Computed values

Crystal	Symmetry	Case	Method	V/N [A^3/atom]
ordered Si₀.₅Ge₀.₅	Cm	under biaxial strain of -1% in the (010) plane	GFN1-xTB (tight binding)	22.8